Calculated properties

formula; case; functional; remark; log₁₀ of the equilibrium fractional surface coverage of the undissociated molecule at 250 °C, reactions excluded
amorphous TiO2 with 4.1 OH per nm²; tris(acetylacetonato)ruthenium adsorbed, 1.46 nm² cell, gas at 10 Pa; transition-state theory on HSE06-D3(BJ)//r2SCAN+rVV10; "not checked against measurements; a lower, reacted state exists; one patch of a glass that a learned potential made"; -1.1